Simulation summary

## CdCuO4Sn (space group Imma)
r²SCAN+U results
energy of formation: -1.4 eV/atom

## Li2NbO8P2 (space group Pnnm)
r2SCAN results
energy of formation: -2.6 eV/atom

## MgRhTi (space group P4/nmm)
r2SCAN results
energy of formation: -0.6 eV/atom

## C12H14N2O6P2Zn (space group P-1)
r²SCAN+rVV10 results
energy of formation: -0.6 eV/atom

## O7Pb2Tb2 (space group Fd-3m)
r2SCAN results
energy of formation: -2.3 eV/atom

## Sc3Si3Zr2 (space group P63/mcm)
r2SCAN results
energy of formation: -0.8 eV/atom

## Ag2LaZn2 (space group I4/mmm)
r2SCAN results
energy of formation: -0.2 eV/atom

## La3PuRb3Se8 (space group R-3m)
r²SCAN+rVV10 results
energy of formation: -2.0 eV/atom